First-principles data

half-monolayer (2×1) phase of O in triply coordinated sites on W(110), surface W atom (bonded to 2 O and 10 W, and to C of the adsorbate; 1.1 Å below the adsorbate-free surface's top heavy atom) beside the adsorbed product of the step InMe3 → InMe2* + Me*, adsorbed at an areal density of 0.88/nm²
functional: r2SCAN on r2SCAN+rVV10 geometries
remark: the product may have lower forms
ground-state QTAIM charge of W: 0.76 e
atoms-in-molecules (AIM) charge on W with the core vacancy present and its charge counted: 0.20 e